Calculated properties

- monoclinic ScAgTe2 [P2/m, no. 10]: r2SCAN+rVV10 calculated direct gap Eg,dir with spin-orbit coupling included 0.67 eV